Simulation summary

Q: What does MACE-MPA-0+D3(BJ) (machine-learned potential) give for OZn (P6₃/mmc, #194)?
A: The energy difference ΔE with respect to the zincblende phase is 276.2 meV/atom.

Task: estimate the PBE result for wurtzite AlAs.
Answer: energy difference ΔE with respect to the zincblende phase 5.37 meV/atom

Task: estimate the SCAN result for B1 BeSe.
Answer: energy difference ΔE with respect to the zincblende phase 607.5 meV/atom

Q: What does SevenNet-l3i5 (machine-learned potential) give for wurtzite BP?
A: The energy difference ΔE with respect to the zincblende phase is 4.12 meV/atom.

Task: estimate the r2SCAN result for wurtzite InP (P6₃mc, #186).
Answer: energy difference ΔE with respect to the zincblende phase 5.37 meV/atom

Task: estimate the PBE result for hexagonal CdTe.
Answer: energy difference ΔE with respect to the zincblende phase 4.31 meV/atom

Q: What does revPBE give for AsB (P6₃/mmc, #194) (remark: doubtful: it includes the strain energy of another functional's geometry)?
A: The energy difference ΔE with respect to the zincblende phase is 1003 meV/atom.

Q: What does PBE+D4 give for rock-salt CdS (Fm-3m) (started as Pmmn)?
A: The energy difference ΔE with respect to the zincblende phase is 52.34 meV/atom.

Q: What does PBEsol give for rock salt AlN?
A: The energy difference ΔE with respect to the zincblende phase is 77.93 meV/atom.

Q: What does PBEsol give for wurtzite GaP?
A: The energy difference ΔE with respect to the zincblende phase is 8.72 meV/atom.

Task: estimate the PBE+D3(BJ) result for zinc blende CuI (input structure: Pc, No. 7).
Answer: energy difference ΔE with respect to the zincblende phase 0.25 meV/atom